Simulation summary

r2SCAN+rVV10 gives the reaction MoOCl4 → MoOCl3* + Cl* (opening one of the surface's Si-Ge bonds) on Si-OH/Ge-H-terminated Si0.5Ge0.5(100), every dimer having OH on its Si and H on its Ge, on alternate sides of the row (in-plane cell area 1.22 nm²) (remark: one random arrangement of the alloy) a bond distance of the new Mo-Ge bond in the final state of 2.66 Å and a bond distance of the new Cl-Si bond in the final state of 2.07 Å.